Q: What does r²SCAN give for Bi3MgO6 [R-3]?
A: The volume is 15.2 Å^3/atom.

Q: What does HSE06 give for Cs2SnSe3 [C2/m]?
A: The net spin moment is 0.00 μB per atom.